Calculated properties

wurtzite AlN (P63mc), B on Al's site next to Y on Al's site, charge 0, Cs symmetry / DFT-r2SCAN / length of the shortest B–N bond at the defect center: 1.471 Å / total spin magnetic moment: 0 μ_B